DFT results

| compound | symmetry | functional | theoretical density [g/cm^3] | decomposition energy ΔE_d (compound minus competing phases) [meV atom⁻¹] |
|---|---|---|---|---|
| triclinic Na2Ni(SeO4)2·2H2O | No. 2 | r2SCAN+U | 3.51 | -28 |